Calculated properties

PBEsol at r2SCAN's lattice gives a pair made of a silicon-on-carbon antisite defect and a vanadium-on-silicon substitution in 4H-SiC in P6_3mc (4H polytype, charge 0, Cs but nearly C3v symmetry, atom: the defect's Si, with 3 Si and 1 V as neighbours) a largest wavenumber from the one-atom partial Hessian (rest of the lattice frozen) of 462 cm⁻¹.